Simulation summary

Crystal; Symmetry; Theory; Remark; Mixing energy relative to Ta2O5 and Nb2O5 in the Cmmm structure [meV atom⁻¹]
TaNbO5; C2/m; PBE0+D3(BJ)-ATM; doubtful: it includes the strain energy of another functional's geometry; -0.244
ordered Ta1.5Nb0.5O5; #8; optB86b-vdW; doubtful: it includes the strain energy of another functional's geometry; -0.312